Computed values

When zircon lutetium orthovanadate is calculated with DFT (PBEsol), the highest zone-centre vibration of the computed cell is 906.7 cm⁻¹.
We ran r2SCAN meta-GGA on BaCaAg₄S₄ (C2/m) and found that its volume is 23 Å³/atom.